First-principles data

C12H7LaN2O7 in Cc was studied in r2SCAN+rVV10, where its effective mass of electrons equals 2.80 m₀.

Zr2Ti2C3 in C2/m was studied in r2SCAN, where its EFG tensor eigenvalue Vzz for Zr equals 7.46 ×10²¹ V/m², its (Vxx − Vyy)/Vzz at the Zr site equals 0.05, its size of the Zr NMR quadrupolar coupling CQ equals 31.7 MHz, its highest ν_NQR(Zr) equals 9.51 MHz, its EFG tensor eigenvalue Vzz for Ti equals -6.04 ×10²¹ V/m² and its (Vxx − Vyy)/Vzz at the Ti site equals 0.42.

KYb3F10 in Fm-3m was studied in r2SCAN, where its rate of change of the band gap with pressure equals 0.0 meV/GPa, its calculated volume deformation potential of the band gap aV equals 0.00 eV, its calculated volume deformation potential of the minimum direct band gap equals -0.15 eV, its logarithmic derivative of the magnetic moment with respect to volume equals 0.00 and its bulk modulus equals 102 GPa.

Within r2SCAN+U, Ruddlesden-Popper CoSr2O4 (remark: metallic, and in good metals electrons carry most of the heat) is found to have a Pugh's ductility index (B/G) of 1.83, a longitudinal elastic wave velocity (vl) of 6.18 km/s, a shear-wave speed cs of 3.47 km/s, an average elastic wave velocity vm of 3.86 km/s, a Debye temp. of 487 K and a κL,min of 1.3 W/(m K).